Calculated properties

formula & space group & theory & result \\
\hline
Gd$_2$RuOsP$_2$O$_2$ & P$\bar{4}$m2 & DFT-r2SCAN & interband imaginary permittivity ε″ at 0.5 eV 0.89; interband imaginary permittivity ε″ at 0.75 eV 2.8; interband imaginary permittivity ε″ at 1 eV 3.8; interband imaginary permittivity ε″ at 1.25 eV 3.8; interband imaginary permittivity ε″ at 1.5 eV 4.8; interband imaginary permittivity ε″ at 2 eV 15 \\
RhIrZnSn & F$\bar{4}$3m & DFT-r2SCAN & interband imaginary permittivity ε″ at 3 eV 12; interband imaginary permittivity ε″ at 5 eV 5.6 \\
Ta$_5$Ga$_3$B & P6$_3$/mcm & DFT-r2SCAN & interband imaginary permittivity ε″ at 0.5 eV 71; interband imaginary permittivity ε″ at 0.75 eV 41; interband imaginary permittivity ε″ at 1 eV 30; interband imaginary permittivity ε″ at 1.25 eV 23; interband imaginary permittivity ε″ at 1.5 eV 24; interband imaginary permittivity ε″ at 2 eV 22 \\
β-AuCd & - & DFT-r2SCAN & interband imaginary permittivity ε″ at 0.5 eV 7.2; interband imaginary permittivity ε″ at 0.75 eV 11; interband imaginary permittivity ε″ at 1 eV 21; interband imaginary permittivity ε″ at 1.25 eV 16; interband imaginary permittivity ε″ at 1.5 eV 16; interband imaginary permittivity ε″ at 2 eV 19 \\
Cu2Au3Ge & P4/mmm & DFT-r2SCAN & interband imaginary permittivity ε″ at 3 eV 9.4; interband imaginary permittivity ε″ at 5 eV 5.6 \\
SrAg2P2 & I4/mmm & DFT-r2SCAN & interband imaginary permittivity ε″ at 3 eV 7.8; interband imaginary permittivity ε″ at 5 eV 9.3 \\
V7Ga3H2 & Cmmm & DFT-r2SCAN & interband imaginary permittivity ε″ at 0.5 eV 78; interband imaginary permittivity ε″ at 0.75 eV 55; interband imaginary permittivity ε″ at 1 eV 46; interband imaginary permittivity ε″ at 1.25 eV 38; interband imaginary permittivity ε″ at 1.5 eV 33; interband imaginary permittivity ε″ at 2 eV 24 \\
SrPd$_2$Zn$_2$ & I4/mmm & DFT-r2SCAN & interband imaginary permittivity ε″ at 3 eV 6.5; interband imaginary permittivity ε″ at 5 eV 4.0 \\
Pd$_2$Au & I4/mmm & DFT-r2SCAN & interband imaginary permittivity ε″ at 3 eV 10; interband imaginary permittivity ε″ at 5 eV 5.0 \\
La$_6$NiAl$_2$ & P$\bar{6}$2m & DFT-r2SCAN & interband imaginary permittivity ε″ at 0.5 eV 113; interband imaginary permittivity ε″ at 0.75 eV 83; interband imaginary permittivity ε″ at 1 eV 62; interband imaginary permittivity ε″ at 1.25 eV 39; interband imaginary permittivity ε″ at 1.5 eV 30; interband imaginary permittivity ε″ at 2 eV 20 \\
LaYAuSi$_3$ & Fmmm & DFT-r2SCAN & interband imaginary permittivity ε″ at 0.5 eV 42; interband imaginary permittivity ε″ at 0.75 eV 16; interband imaginary permittivity ε″ at 1 eV 19; interband imaginary permittivity ε″ at 1.25 eV 23; interband imaginary permittivity ε″ at 1.5 eV 21; interband imaginary permittivity ε″ at 2 eV 22 \\
Fr$_2$YbF$_4$ & I4/mmm & DFT-r2SCAN & interband imaginary permittivity ε″ at 0.5 eV 0.15; interband imaginary permittivity ε″ at 0.75 eV 0.13; interband imaginary permittivity ε″ at 1 eV 0.22; interband imaginary permittivity ε″ at 1.25 eV 0.30; interband imaginary permittivity ε″ at 1.5 eV 0.51; interband imaginary permittivity ε″ at 2 eV 0.26 \\